| Compound | Space group | System | Method | Remark | Result |
|---|---|---|---|---|---|
| Cu₂CdSnTe₂S₂ | Fmm2 | - | r2SCAN+rVV10 | - | u_rms(Sn) along a at 298 K 0.113 Å; Sn rms displacement from equilibrium along b, ⟨u_b²⟩^(1/2), at 298 K 0.106 Å; u_rms,∥c(Sn, 298 K) 0.101 Å; u_rms(Te) along a at 298 K 0.123 Å; Te rms displacement from equilibrium along b, ⟨u_b²⟩^(1/2), at 298 K 0.111 Å; u_rms,∥c(Te, 298 K) 0.108 Å |
| Ba₆Ag₂O | Pc | - | r2SCAN | - | atomic volume 40.4 Å3/atom |
| stannite Cu₂CdGeTe₄ | - | neutral vacant germanium site (VGe), under germanium-rich conditions | r2SCAN+rVV10 | ends as Cu on Ge's site, 4.3 Å from a vacancy of Cu | ΔE_f 0.93 eV |
| BaSr3Au4 | Im-3m | 197Au Mössbauer spectrum | r2SCAN | - | ΔE_Q(Au) 0.96 mm/s; Au-site V_zz 9.06 ×10²¹ V/m²; (V_xx − V_yy)/V_zz at the Au site 0.00 |
| Li₂Ba₂SbAs | P-6m2 | carbon substitutional on arsenic (CAs) | DD-RSH-CAM | further charges may be stable | trap level E_t − E_v (0/2+) 0.48 eV; trap depth E_c − E_t (0/2+) 0.96 eV; acceptor ionization energy (1-/0) 0.99 eV; trap depth E_c − E_t (1-/0) 0.46 eV |
| Ta₆WFe | I4/mmm | - | r2SCAN | - | mean spins by Hirshfeld partitioning (Fe) 1.70 μB |
| Ag₃MnBr₂Cl₆ | P-1 | - | r2SCAN+U+rVV10 | - | magnetic moment at the Mn site 3.80 Bohr magnetons; magnetic moment at the Br site -0.07 Bohr magnetons |
| LaAu₂Zn₃ | P6/mmm | - | r2SCAN | - | absolute value of the nuclear quadrupole coupling constant of gold 225 MHz; maximum gold nuclear quadrupole resonance (NQR) frequency 113 MHz |
| VPdAu₆ | P4/mmm | - | r2SCAN | - | (V_xx − V_yy)/V_zz at the V site 0.29 |
| SrMn₂C₂ | I4/mmm | - | r2SCAN + spin-orbit coupling | - | Mn orbital moment for magnetization along the c axis 0.023 Bohr magnetons; m_L(Mn) with spins along the a direction 0.011 Bohr magnetons |
| Nb₄AuSiC₂ | P-6m2 | - | r2SCAN | - | Au-site V_zz -35.5 ×10²¹ V/m²; (V_xx − V_yy)/V_zz at the Au site 0.00; absolute value of the nuclear quadrupole coupling constant of gold 470 MHz; maximum gold nuclear quadrupole resonance (NQR) frequency 235 MHz |
| cuspidine (Ca₄Si₂O₇F₂) | - | - | r2SCAN with HSE06 band edges | only lower bounds | Fermi-level limit for hole doping measured upward from the top of the valence band 1.47 eV |